Calculations on a V_N center in Ga2ZnGeN4 (space group I-42m, No. 121) with r2SCAN with HSE06 band edges yield a (3+/2+) charge transition level above the VBM of 0.22 eV, a (3+/2+) charge transition level below the CBM of 2.77 eV, a (2+/1+) charge transition level above the VBM of 0.30 eV, a (2+/1+) charge transition level below the CBM of 2.69 eV, a (1+/0) charge transition level above the VBM of 2.61 eV and a (1+/0) charge transition level below the CBM of 0.38 eV.